r2SCAN predicts that calcium in silver at 700 K has a free energy of segregation to grain boundaries of -0.444 eV, a segregation energy at the deepest site of -0.700 eV and a volume added per dissolved atom of 10.4 Å³.
r2SCAN predicts that silver in copper at 650 K has a free energy of segregation to grain boundaries of -0.363 eV, a segregation energy at the deepest site of -0.613 eV and a volume added per dissolved atom of 6.21 Å³.
r2SCAN gives bismuth in aluminum at 600 K a free energy of segregation to grain boundaries of -1.07 eV, a segregation energy at the deepest site of -1.46 eV and a volume added per dissolved atom of 19.3 Å³.
r2SCAN gives calcium in copper at 400 K a free energy of segregation to grain boundaries of -1.38 eV, a segregation energy at the deepest site of -1.51 eV and a volume added per dissolved atom of 14.2 Å³.
r2SCAN predicts that Si in Ag at 650 K has a free energy of segregation to grain boundaries of -0.508 eV, a segregation energy at the deepest site of -0.651 eV and a volume added per dissolved atom of -2.76 Å³.
r2SCAN predicts that zirconium in nickel at 550 K has a free energy of segregation to grain boundaries of -1.11 eV, a segregation energy at the deepest site of -1.24 eV and a volume added per dissolved atom of 9.91 Å³.
r2SCAN predicts that hydrogen in aluminum at 550 K has a free energy of segregation to grain boundaries of -0.230 eV, a segregation energy at the deepest site of -0.359 eV and a volume added per dissolved atom of 4.23 Å³.
r2SCAN predicts that bromine in copper at 400 K has a free energy of segregation to grain boundaries of -1.18 eV, a segregation energy at the deepest site of -1.35 eV and a volume added per dissolved atom of 11.8 Å³.
r2SCAN predicts that aluminum in silver at 650 K has a free energy of segregation to grain boundaries of -0.144 eV, a segregation energy at the deepest site of -0.236 eV and a volume added per dissolved atom of -2.46 Å³.
r2SCAN predicts that ruthenium in copper at 500 K has a free energy of segregation to grain boundaries of -0.175 eV, a segregation energy at the deepest site of -0.251 eV and a volume added per dissolved atom of 3.06 Å³.
r2SCAN predicts that Mg in Al at 900 K has a free energy of segregation to grain boundaries of -0.318 eV, a segregation energy at the deepest site of -0.421 eV and a volume added per dissolved atom of 5.55 Å³.
r2SCAN predicts that Ta in Ag at 850 K has a free energy of segregation to grain boundaries of -0.122 eV, a segregation energy at the deepest site of -0.176 eV and a volume added per dissolved atom of 0.152 Å³.